Calculated properties

* Si at the [1-10]-tilt Σ3 (111) symmetric grain boundary in bcc W, interstitial solute, areal density 1.44 nm⁻²: PBEsol + Landauer transport (remark: the same calculation in r2SCAN missed its lab check on pure metals' clean boundaries; the functionals differ widely on the added resistance; may not be converged) excess specific resistance relative to the clean boundary -0.12 fΩ m², specific resistance 1.29 fΩ m², average electron reflection coefficient 54.6 %, Landauer conductance per unit area 0.4218 ×10¹⁵ S/m²
* reaction CH3OH* → CH3* + OH* on Ru(0001) precovered with 1.9 (MeCp) per nm², slab area 1.59 × 10⁻¹⁴ cm² per cell: rev-vdW-DF2 stretched C-O bond length in the TS geometry (bond breaking) 2.11 Å, magnitude of the imaginary frequency at the transition state in the rigid-slab approximation 451 cm-1, net atomic Bader charges summed over the adsorbate in the transition state -0.40 e, ZPE(TS) − ZPE(reactant state) -0.17 eV
* B on Si's site with added H near the interface of Si3N4 on Si(001), 0.7 Å into the Si from interface 1: HSE06 hybrid DFT (remark: one site in one model; includes a wider rearrangement of the stack; not checked against measurements) passivation energy relative to H2 molecules (negative if exothermic) with the Fermi level at Si midgap -0.57 eV
* zircon-type hafnium silicate, complex of yttrium on the hafnium site and titanium on the hafnium site, charge 0, spin 1/2, about C1 symmetry, nucleus: O with 1 Si at 1.62 Å and 2 Hf at 2.20 to 2.26 Å, 4.53 Å from the atom with the most spin: PBEsol on HSE06 geometries a_iso(¹⁷O) -1.21 MHz, anisotropic ¹⁷O hyperfine coupling constant b (A∥ = a + 2b) -5.37 MHz, eQV_zz/h at the ¹⁷O nucleus 3.34 MHz, ∫(ρ↑ − ρ↓) dV over the atom's Voronoi cell 0.032 electrons
* thermal ALD of ZrAl3 on Al-terminated D023-ZrAl3(110) from ZrCl4, then AlI3, then H2, doses: 10 Pa for 2 s then 100 Pa for 10 s then 100 Pa for 10 s, with 5 s purges: a mean-field microkinetic model on optB88-vdW//rev-vdW-DF2 (worse than guessing on published processes) (remark: this model missed its lab check; saturation is unsure, as dense layers rebuild the surface; etching; that may be false, as this functional puts deposition too far uphill) net GPC (Al, 300 °C) -5.5 atoms/nm², net GPC (Zr, 300 °C) -1.8 atoms/nm²
* indium gallium oxide (amorphous, 2 In per 1 Ga), O atom (bonded to 3 In; 3.44 Å from the defect) at interstitial H (charge -1; as H on metal; nearest metals In at 1.8 Å, In at 2.3 Å, Ga at 2.5 Å, In at 3.2 Å and Ga at 3.5 Å): r2SCAN meta-GGA (remark: such values missed their lab check; a learned potential made the glass; usually not the lowest form at this charge) ¹⁷O quadrupolar coupling constant C_Q 2.28 MHz, ηQ 0.53
* β-phase Si3N4(0001) at coverages of 6.0 NH2 nm⁻² and 6.0 NH nm⁻², reaction N-H* + AlH3(NMe3) → N-AlH2(NMe3)* + H2 (first ligand exchange), simulation box cross-sectional area: 1.50 nm2: HSE06-D3(BJ)//r²SCAN+rVV10 lowest unoccupied orbital energy of the slab on the vacuum scale after the step, once any gaseous product has left -0.65 eV
* H3PO4-facilitated water attack on cluster-modeled SiO2 (Si(OSiH3)2Cl-OSiH3) with Si-O bond rupture in an aqueous medium, associative pathway, 3 additional explicit waters, etchant concentration 1 mol/L: r²SCAN-D4/SMD//B3LYP-D4 (remark: this method missed its lab check; the change with temperature is unreliable; a structure keeps a stray imaginary mode) log10 of the per-bond transition state theory rate in s⁻¹ at 80 °C in 1 M etchant 2.4, log10 of the per-bond transition state theory rate in s⁻¹ at 160 °C in 1 M etchant 2.3
* the reaction Ir(MeCp)(cod)* → Ir(cyclo[CCH2CH2CHCHCH2CH2CH])(MeCp)* + H* on Ir(111) precovered with 5.6 CO per nm², 1.61 nm² cell, cod: 1,5-cyclooctadiene: r²SCAN+rVV10//rev-vdW-DF2 (remark: the same calculation in rev-vdW-DF2 missed its lab check on clean surfaces' barriers) barrier height from the adsorbed reactant to the transition state 0.52 eV
* α-cristobalite SiO2(101) with 4.9 Q³ silanols/nm², C atom (bonded to 3 H and C; 2.6 Å above the adsorbate-free surface's top heavy atom) of intact adsorbed AlEt2Cl, surface concentration Γ = 0.61 nm⁻²: r²SCAN ΔSCF on r²SCAN+rVV10 geometries (remark: its lab check passed, but had no case like this) EB(C 1s) (adsorbate-free surface E_vac = 0, calibrated to one experimental line) 289.55 eV
* bare InAs(110), reaction MeOH → OMe* + H* (dissociative adsorption), 1.57 nm² cell: rev-vdW-DF2//r²SCAN+rVV10 (remark: not checked against measurements) adsorption energy before reaction (negative if bound) -0.76 eV, reaction energy relative to the separated reactants 0.26 eV, reaction energy for the lowest-energy site found, from separated reactants to product -0.05 eV
* gas-phase dissociative electron attachment e⁻ + La(NMe2)2(OH) → La(NMe2)2 + OH⁻: r²SCAN-D4//ωB97X-D3(BJ) (remark: not checked against measurements) 0 K thermochemical threshold energy 3.40 eV
* otherwise uncovered (110) surface of AlSb, reaction H* + H* → H2(g) (recombinative desorption) at two top atoms that face each other across a trough (Al-H and Sb-H), slab model with a 1.61 nm² lateral cell: transition-state theory on rev-vdW-DF2//r²SCAN+rVV10 (remark: r2SCAN+rVV10 missed its lab check on barriers) common logarithm of the reaction rate constant over the barrier (s⁻¹) at T = 400 °C 9.3, common logarithm of the reaction rate constant over the barrier (s⁻¹) at T = 550 °C 9.9, common logarithm of the reaction rate constant over the barrier (s⁻¹) at T = 700 °C 10.4
* HZO (Pc), chromium on the hafnium site, polar orthorhombic phase, Hf and Zr in alternate (001) planes, charge +1, spin 1/2, about C1 symmetry, nucleus: O with 1 Cr at 1.61 Å, 1 Hf at 2.61 Å and 1 Zr at 2.70 Å, 1.61 Å from the atom with the most spin: HSE06 hybrid DFT (remark: may be spin-contaminated) l = 1 component of the spin population in the atom's PAW sphere -0.192 electrons
* a free-standing (0001) film of 6 cation layers cut from wurtzite (P63mc) ZnO, 2×2 cell, with 4 × (Cl⁻ added on the positive face and H⁺ added on the negative face) per 36 Å² cell: PBEsol on r²SCAN+rVV10 geometries (remark: not checked against measurements; includes the effect of the field from its faces' net charge) surface excess energy per unit area relative to the parent crystal and gaseous HCl at 0 K, averaged over both sides 0.349 J/m², E − E(bulk P63mc wurtzite + free HCl) at 0 K 65.7 meV per cation
* trinickel silicide (Pm-3m), vacancy-mediated migration of gold, substitutional on the Ni site, paired with V_Ni: optB86b-vdW on r²SCAN geometries (remark: not checked against measurements; an upper bound; activation energies built on it missed their lab check) 3D migration barrier 1.20 eV, E_saddle,max (solute hops) − E_min (solute–vacancy pair) 0.55 eV